Computed values

HgO (space group P3221) | r2SCAN and r2SCAN+rVV10 | maximum polar-mode LO frequency ωLO 641 cm⁻¹
CrSiF6·4H2O (space group P21/c) | r2SCAN+U+rVV10 and HSE06 | maximum polar-mode LO frequency ωLO 3636 cm⁻¹
IrAsS (space group Pca21) | DFT (r2SCAN) | maximum polar-mode LO frequency ωLO 397 cm⁻¹
ZnMn3O10 (space group P1) | r2SCAN+U+rVV10 and HSE06 | maximum polar-mode LO frequency ωLO 1602 cm⁻¹
InPSeS3 (space group P1) | r2SCAN and r2SCAN+rVV10 | maximum polar-mode LO frequency ωLO 569 cm⁻¹
Ca2YMoO6 (space group P21/c) | r2SCAN+U and HSE06 | maximum polar-mode LO frequency ωLO 753 cm⁻¹
Ba3AlP3 (space group Cmce) | r2SCAN and r2SCAN+rVV10 | maximum polar-mode LO frequency ωLO 410 cm⁻¹
Zn2Sn3O8 (space group C2/m) | DFT (r2SCAN) | maximum polar-mode LO frequency ωLO 690 cm⁻¹
ZnPSeS2 (space group C2/m) | r2SCAN and r2SCAN+rVV10 | maximum polar-mode LO frequency ωLO 590 cm⁻¹
Ga3AlO6 (space group R-3) | DFT (r2SCAN) | maximum polar-mode LO frequency ωLO 759 cm⁻¹
La3TaO7 (space group P-1) | DFT (r2SCAN) | maximum polar-mode LO frequency ωLO 670 cm⁻¹
Ta(NH3)3F5 (space group P21/c) | r2SCAN and r2SCAN+rVV10 | maximum polar-mode LO frequency ωLO 3534 cm⁻¹